Computed values

Formula & Symmetry & System & Functional & Remark & Result \\
\hline
monoclinic LuMn$_4$CuBe$_9$As$_{10}$ & Cm & temperature: 300 & r2SCAN meta-GGA & without scattering by spins & mean lattice thermal conductivity with one isotope of each element at 300 K by the Boltzmann equation in r2SCAN 1.77 W/(m K) \\
CaYIr3Pt & R3m & spin-orbit: if heavy & Eliashberg theory (on r2SCAN's linear response, with PBEsol's spin-orbit correction) & - & coherence length without defects in r2SCAN, with any correction for spin-orbit coupling 211 nm; spread of the superconducting gap over the Fermi surface in r2SCAN, with any correction for spin-orbit coupling 65 %; product of λ and the phonons' mean square energy in r2SCAN, with any correction for spin-orbit coupling 90 meV² \\